Simulation summary

GaAl2As3 (I-4m2), +2% uniaxial strain along [001], other dimensions held
functional: PBE0
calculated energy gap: 2.7 eV